Simulation summary

According to HSE, CaY<sub>2</sub>Pd in P4/mmm, No. 123 has a calculated bandgap of 0.0 eV.
According to r²SCAN+D3(BJ), the (100) NaAlSi surface in P4/nmm, No. 129 (6.2 Å film) has a vacuum work function of 3.9 eV.
At the r²SCAN level, As<sub>Si</sub> in stannite-type Cu<sub>2</sub>ZnSiTe<sub>4</sub> (1 in 4) shows a substitution energy E<sub>sub</sub> of 0.9 eV.
According to PET-OMAD-S (machine-learned potential), a Zn atom occupying a B lattice site in LaBS3 in C2/m, No. 12 (1 out of 8) has a substitution energy E<sub>sub</sub> of 0.1 eV.
At the DFT-LDA level, AuAlTe<sub>2</sub> in I-42d, No. 122 shows a cell volume per atom of 29 Å³/atom.
According to GGA-PBEsol, the (100) ZrMnPt<sub>2</sub> surface in I4/mmm, No. 139 (12.0 Å film) has a surface energy per unit area of 2.2 J/m2.
According to r²SCAN, ZrTa2Fe3 in P4/mmm has a magnetic moment per atom of 0.4 μB/atom.
At the r²SCAN level, V<sub>Ta</sub><sup>×</sup> (site 2 of 2) in ordered Ta<sub>0.375</sub>Nb<sub>0.625</sub> in P4/mmm, No. 123 (32-atom cell) shows an average outward movement of the atoms coordinating the defect site of -0.058 Å and a maximum atomic displacement in the host lattice of 0.087 Å.
At the r²SCAN level, V<sub>Zr</sub><sup>×</sup> (3-fold site) in Zr<sub>4</sub>AlN<sub>2</sub> in Cmcm, No. 63 (28-atom cell) shows an average outward movement of the atoms coordinating the defect site of 0.111 Å and a maximum atomic displacement in the host lattice of 0.326 Å.
According to r²SCAN, a neutral Ni vacancy (site 2 of 2) in SrNi2TeO6 in R3 (40-atom cell, from the pure elements) has an E<sub>f</sub> of 2.4 eV.
At the GGA-PBEsol level, NpOS in P4/nmm shows a lattice parameter a of 3.742 Å, a length of lattice vector c of 6.599 Å, a ρ of 10.25 g/cm³, a mean nearest-neighbour distance of 2.473 Å and a minimum distance between any two atoms of 2.279 Å. Measurements on it find a = 3.83, c = 6.65 Å (tetragonal) and a density of 9.71 g/cm³ (tetragonal).
At the MACE-MPA-0 (machine-learned potential) level, V<sub>Zn</sub><sup>×</sup> in MnCoPtZn in F-43m, No. 216 (32-atom cell, from the pure elements) shows an E<sub>f</sub> of 2.1 eV.
According to HSE, Cd<sub>In</sub> in In<sub>6</sub>Ga<sub>2</sub>PtO<sub>8</sub> in Fm-3m, No. 225 (1 in 12) (remark: doubtful) has a calculated electronic gap between occupied and empty levels of 0.480 eV.
According to r²SCAN+D3(BJ), In substituting for Pt (next to 3 Se and 3 Te) in Pt5Se6Te4 in P-3m1 (1 in 20) has a substitution energy E<sub>sub</sub> of 0.0 eV.
At the mBEEF level, the (100) surface of Sr2Ca2Mg in I4/mmm (8.3 Å film) shows a calculated bandgap of 0.0 eV.
At the GGA-PBEsol level, Rh substituting for Ti in B2 TiRu in Pm-3m (1 in 16) shows a substitution energy E<sub>sub</sub> of 2.5 eV.
According to HISS, the (001) surface of ZrAg4 in Immm (7.3 Å film) (remark: doubtful: it includes the strain energy of another functional's geometry) has a surface energy per unit area of 0.8 J/m2.
According to r²SCAN, K substituting for W in WAlO4 in Cmmm (1 in 4) has a lattice parameter a of 6.416 Å, a cell parameter along the b axis of 6.581 Å, a length of lattice vector c of 3.017 Å, an average nearest-neighbor distance at the 6-coordinate dopant site of 2.298 Å and a volumetric strain based on volume per atom of 7.238 %.
At the MS-B86bl level, V<sub>Y</sub><sup>×</sup> in YAlSi<sub>2</sub> in P-3m1, No. 164 (32-atom cell, from the pure elements) (remark: doubtful) shows an E<sub>f</sub> of 3.1 eV.
According to HSE, a neutral Al-on-Ru antisite (site 2 of 2) in Ru2CoAl3 in P4/nmm (24-atom cell, from the pure elements) (remark: doubtful: it includes the strain energy of another functional's geometry) has an E<sub>f</sub> of 0.2 eV.
According to HISS, Rh3Co7 in Amm2 has a magnetic moment per atom of 1.6 μB/atom.
At the HLE17 level, V<sub>Mn</sub><sup>×</sup> in CrMn<sub>2</sub>Ga in Fm-3m, No. 225 (32-atom cell) (remark: doubtful) shows a density of states within about 0.4 eV of the Fermi energy of 0.792 states/eV per atom, a DOS spin polarization near E<sub>F</sub> of -41.40 %, a net spin magnetic moment per cell of 22.22 μB and a maximum atom-resolved spin moment of 3.555 μB.
At the DFT-LDA level, Br<sub>Se</sub> (next to 3 As) in Sn<sub>2</sub>As<sub>2</sub>Se<sub>5</sub> in P-3m1, No. 164 (1 in 20) (remark: doubtful: it includes the strain energy of another functional's geometry) shows a substitution energy E<sub>sub</sub> of 0.6 eV.
At the SCAN+rVV10 level, a (111)-oriented slab of Mg<sub>3</sub>Ga (about 12 Å thick, with Al for the outermost Ga) shows a vacuum work function of 3.8 eV.